DFT results

Within B2GP-PLYP-D3(BJ)//ωB97X-D3(BJ), gaseous InCl2(OtBu) (name: (tert-butoxo)dichloroindium) (remark: not checked against measurements) is found to have an ionization energy without geometry relaxation of 10.16 eV, a VEA of 0.77 eV, an electron affinity E(optimized neutral) − E(optimized anion) of 2.04 eV and a vertical detachment energy of the anion of 3.25 eV.

gaseous Ru(CO)3 (name: tricarbonylruthenium) was studied in B2GP-PLYP-D3(BJ)//ωB97X-D3(BJ) (remark: not checked against measurements), where its ionization energy without geometry relaxation equals 8.40 eV, its adiabatic ionization energy equals 7.80 eV, its VEA equals 1.67 eV, its electron affinity E(optimized neutral) − E(optimized anion) equals 1.99 eV and its vertical detachment energy of the anion equals 2.34 eV.

gaseous MoF2(NH2) (name: amidodifluoromolybdenum) was studied in CCSD(T)//ωB97X-D3(BJ) (remark: not checked against measurements), where its ionization energy without geometry relaxation equals 8.85 eV, its adiabatic ionization energy equals 8.41 eV and its VEA equals 0.76 eV.

Within ωB97M-V//ωB97X-D3(BJ), gaseous Si(NMe2)(OMe)2 (name: (dimethylamido)dimethoxosilicon) (remark: not checked against measurements) is found to have an ionization energy without geometry relaxation of 7.06 eV, an adiabatic ionization energy of 5.51 eV, a VEA of 0.46 eV, an electron affinity E(optimized neutral) − E(optimized anion) of 1.38 eV and a vertical detachment energy of the anion of 2.18 eV.

gaseous InMe3 (name: trimethylindium (TMIn)) was studied in ωB97M-V//ωB97X-D3(BJ) (remark: not checked against measurements), where its ionization energy without geometry relaxation equals 9.08 eV, its adiabatic ionization energy equals 8.06 eV, its electron affinity E(optimized neutral) − E(optimized anion) equals 0.21 eV and its vertical detachment energy of the anion equals 0.94 eV.

gaseous SeI (name: selenium monoiodide) was studied in PBE0-D3(BJ)//ωB97X-D3(BJ) (remark: not checked against measurements), where its ionization energy without geometry relaxation equals 8.76 eV, its adiabatic ionization energy equals 8.74 eV and its electron affinity E(optimized neutral) − E(optimized anion) equals 2.37 eV.

gaseous TiF(NH3) (name: amminefluorotitanium) was studied in ωB97M-V//ωB97X-D3(BJ) (remark: not checked against measurements; a ground state's spin is unsure), where its ionization energy without geometry relaxation equals 5.71 eV, its adiabatic ionization energy equals 5.61 eV, its VEA equals 0.50 eV and its electron affinity E(optimized neutral) − E(optimized anion) equals 0.55 eV.

gaseous Zr(OMe) (name: methoxozirconium) was studied in CCSD(T)//ωB97X-D3(BJ) (remark: not checked against measurements), where its ionization energy without geometry relaxation equals 6.17 eV, its adiabatic ionization energy equals 6.13 eV, its VEA equals 0.22 eV, its electron affinity E(optimized neutral) − E(optimized anion) equals 0.33 eV and its vertical detachment energy of the anion equals 0.45 eV.

Within B2GP-PLYP-D3(BJ)//ωB97X-D3(BJ), gaseous MoCl2(OMe) (name: dichloro(methoxo)molybdenum) (remark: not checked against measurements) is found to have an ionization energy without geometry relaxation of 8.53 eV, an adiabatic ionization energy of 7.83 eV, a VEA of 1.06 eV, an electron affinity E(optimized neutral) − E(optimized anion) of 1.60 eV and a vertical detachment energy of the anion of 2.57 eV.

Within r2SCAN-D4//ωB97X-D3(BJ), gaseous ZrCl3(StBu) (name: (tert-butanethiolato)trichlorozirconium) (remark: not checked against measurements) is found to have an ionization energy without geometry relaxation of 9.13 eV, an adiabatic ionization energy of 8.76 eV, a VEA of 1.12 eV, an electron affinity E(optimized neutral) − E(optimized anion) of 1.51 eV and a vertical detachment energy of the anion of 1.75 eV.

gaseous EtOH (name: ethanol) was studied in r2SCAN-D4//ωB97X-D3(BJ) (remark: this method's mean absolute error is over its lab check's limit), where its ionization energy without geometry relaxation equals 10.29 eV.

gaseous Sn(OMe)3 (name: trimethoxotin) was studied in B2GP-PLYP-D3(BJ)//ωB97X-D3(BJ) (remark: not checked against measurements), where its ionization energy without geometry relaxation equals 8.30 eV, its adiabatic ionization energy equals 7.53 eV, its VEA equals 2.28 eV, its electron affinity E(optimized neutral) − E(optimized anion) equals 3.08 eV and its vertical detachment energy of the anion equals 3.72 eV.

Within ωB97M-V//ωB97X-D3(BJ), gaseous MnOCl (name: chlorooxomanganese) (remark: not checked against measurements; spin-contaminated) is found to have an ionization energy without geometry relaxation of 10.58 eV, a VEA of 2.45 eV, an electron affinity E(optimized neutral) − E(optimized anion) of 2.60 eV and a vertical detachment energy of the anion of 2.77 eV.

Within ωB97M-V//ωB97X-D3(BJ), gaseous GaI3 (name: gallium triiodide) is found to have an ionization energy without geometry relaxation of 9.67 eV.

Within r2SCAN-D4//ωB97X-D3(BJ), gaseous TeO2F2 (name: difluorodioxotellurium) (remark: not checked against measurements) is found to have an ionization energy without geometry relaxation of 12.31 eV, an adiabatic ionization energy of 11.97 eV, a VEA of 2.04 eV and a vertical detachment energy of the anion of 4.76 eV.

Within CCSD(T)//ωB97X-D3(BJ), gaseous VO2Br (name: bromodioxovanadium) (remark: not checked against measurements) is found to have an ionization energy without geometry relaxation of 11.10 eV, an adiabatic ionization energy of 10.64 eV and an electron affinity E(optimized neutral) − E(optimized anion) of 2.89 eV.

Within PBE0-D3(BJ)//ωB97X-D3(BJ), gaseous P(NH2) (name: amidophosphorus) (remark: not checked against measurements; a ground state's spin is unsure) is found to have an ionization energy without geometry relaxation of 7.83 eV, an adiabatic ionization energy of 7.57 eV, a VEA of 0.47 eV and an electron affinity E(optimized neutral) − E(optimized anion) of 0.51 eV.

gaseous SnMe2(NH2) (name: amidodimethyltin) was studied in PBE0-D3(BJ)//ωB97X-D3(BJ) (remark: not checked against measurements), where its ionization energy without geometry relaxation equals 7.04 eV, its adiabatic ionization energy equals 6.19 eV, its VEA equals 0.88 eV, its electron affinity E(optimized neutral) − E(optimized anion) equals 1.52 eV and its vertical detachment energy of the anion equals 2.09 eV.

Within PBE0-D3(BJ)//ωB97X-D3(BJ), gaseous YH (name: yttrium monohydride) (remark: not checked against measurements) is found to have an ionization energy without geometry relaxation of 6.19 eV, an adiabatic ionization energy of 6.18 eV, a VEA of 0.42 eV, an electron affinity E(optimized neutral) − E(optimized anion) of 0.49 eV and a vertical detachment energy of the anion of 0.54 eV.

gaseous PI2 (name: phosphorus diiodide) was studied in B2GP-PLYP-D3(BJ)//ωB97X-D3(BJ) (remark: not checked against measurements), where its ionization energy without geometry relaxation equals 8.05 eV, its adiabatic ionization energy equals 8.05 eV, its VEA equals 1.80 eV, its electron affinity E(optimized neutral) − E(optimized anion) equals 1.99 eV and its vertical detachment energy of the anion equals 2.00 eV.

gaseous SnH2F2 (name: difluorodihydridotin) was studied in PBE0-D3(BJ)//ωB97X-D3(BJ) (remark: not checked against measurements), where its ionization energy without geometry relaxation equals 12.26 eV, its adiabatic ionization energy equals 11.56 eV, its electron affinity E(optimized neutral) − E(optimized anion) equals 0.92 eV and its vertical detachment energy of the anion equals 2.77 eV.

gaseous HfO(OH) (name: hydroxooxohafnium) was studied in CCSD(T)//ωB97X-D3(BJ) (remark: not checked against measurements), where its ionization energy without geometry relaxation equals 7.29 eV, its adiabatic ionization energy equals 7.23 eV, its VEA equals 1.66 eV, its electron affinity E(optimized neutral) − E(optimized anion) equals 1.74 eV and its vertical detachment energy of the anion equals 1.78 eV.

gaseous Si(OEt)4 (name: tetraethoxysilane (TEOS)) was studied in PBE0-D3(BJ)//ωB97X-D3(BJ) (remark: not checked against measurements), where its ionization energy without geometry relaxation equals 9.45 eV and its adiabatic ionization energy equals 9.07 eV.

gaseous Mg(OH) (name: hydroxomagnesium) was studied in r2SCAN-D4//ωB97X-D3(BJ) (remark: not checked against measurements), where its ionization energy without geometry relaxation equals 7.55 eV, its adiabatic ionization energy equals 7.48 eV, its VEA equals 0.93 eV, its electron affinity E(optimized neutral) − E(optimized anion) equals 1.00 eV and its vertical detachment energy of the anion equals 1.05 eV.